DFT results

the gas-phase reaction TeH(OtBu) → Te + tBuOH | transition-state theory on PBE0-D3(BJ) (remark: not checked against measurements; the products need a change of spin) | log10 of the high-pressure rate constant in s⁻¹ (200 °C): -4.2 | log10 of the high-pressure rate constant in s⁻¹ (300 °C): -1.2 | log10 of the high-pressure rate constant in s⁻¹ (400 °C): 1.0
GaN(0001), with three Cl for every four top Ga atoms, etch step *GaCl + *N + HF(g) + HF(g) → *GaCl-F + *N-H + HF(g) (HF splitting its H-F bond over GaCl and N, with a second HF as the proton's relay), at a site where one N atom starts bonded to Ga at 1.93, Ga at 1.94, Ga at 1.95, Ga at 1.98 Å, 1.05 nm² cell | HSE06-D3(BJ)//r²SCAN+rVV10 (remark: not checked against measurements; a better way to the gas may need less; other bonds change too; the polar slab has an unscreened field; the product isn't quite the equation's) | desorption energy of the gaseous product: 0.02 eV
the reaction MoO2Cl2* → MoO2Cl* + Cl* on Mo(321) precovered with 10.8 H per nm², 1.11 nm² cell | rev-vdW-DF2 (remark: the layer rearranges into a higher form than its reference, and a lower one may exist) | Mo-Cl distance in the transition state (breaking bond): 3.14 Å | magnitude of the transition state's imaginary frequency (rigid slab): 38 cm-1 | net Bader charge on the adsorbate in the transition state: -2.42 e | zero-point correction to the forward barrier: -0.02 eV
Ru(0001), with a full layer of H in fcc hollows, surface Ru atom (bonded to H and 12 Ru; 2.1 Å below the adsorbate-free surface's top heavy atom; one of 3 alike) beside adsorbed atomic S, coverage 0.99 per nm² | PBEsol ΔSCF on r²SCAN+rVV10 geometries | core-level Ru 3d5/2 binding energy (from the Fermi level, calibrated to one measured line): 280.05 eV | core-level Ru 3d5/2 binding-energy shift (relative to the substrate's own line): 0.06 eV
Hf(HN(CH3)2)(N(CH3)2)2(NH2) adsorbed on Hf/N-terminated HfN(100) | RPBE//rev-vdW-DF2 (remark: the same calculation in rev-vdW-DF2 missed its lab check; the program warned about an electronic state) | formation energy (against Hf(s), CH4(g), NH3(g) and H2(g)): 4.68 eV
wurtzite GaN with Mg on 16.7% of the cation sites and Hf on 16.7% of the cation sites, stress-free, one quasi-random Ga32Mg8Hf8N48 cell | r2SCAN (remark: not checked against measurements) | lattice constant a: 3.285 Å | lattice constant c: 5.224 Å
a-TiO2 with a surface OH coverage of 4.1 per nm², reaction O-H* + HfCl4 → O-HfCl3* + HCl at a full inhibitor layer of butylphosphonic acid (bound by BuPO3H2 + OH* → PC4H10O3* + H2O; 3.4 per nm²), 10 Pa gas pressure, 1.46 nm² cell | transition-state theory on r²SCAN+rVV10 (remark: not checked against measurements; a surface atom is drawn up, over an unknown barrier; from a constrained structure, not a true saddle; one patch of a glass that a learned potential made; with estimated vibrations) | log10 of the prefactor of the reaction from the adsorbed state in s⁻¹ (250 °C): 12.7 | log10 of the rate constant of the reaction from the adsorbed state in s⁻¹ (250 °C): -18.6
amorphous In-Ga-Zn oxide (In:Ga:Zn = 1:1:4), O atom (bonded to 1 In and 3 Zn; 3.27 Å from the defect) at interstitial H (charge -1; as a hydroxyl; nearest metals Zn at 2.4 Å, Zn at 2.6 Å, Zn at 2.6 Å, Ga at 2.7 Å and In at 2.7 Å) | HSE06 on r²SCAN geometries (remark: such values missed their lab check; a learned potential made the glass; the structure isn't a minimum in HSE06; it may ionize in a larger cell; metals trap two of the electrons, and in HSE06 such forms are almost never as stable as charge +1) | quadrupole coupling C_Q of ¹⁷O: 3.27 MHz